DFT results

bixbyite In<sub>2</sub>O<sub>3</sub>, Ni incorporated on the In sublattice (NiIn), S<sub>6</sub> In site, charge state -1, 2 unpaired electrons, phonon scattering by free carriers neglected by PBEsol (partly with r2SCAN force constants) + T-matrix and Boltzmann transport (remark: the same calculation in r2SCAN missed its lab check on dopants that give free carriers; the defect's scattering is probably a little low; leaves out scattering by the defect's spin or reorientation) → threshold defect concentration (lowering the lattice thermal conductivity at 300 K by 10%) 2.9e+20 cm⁻³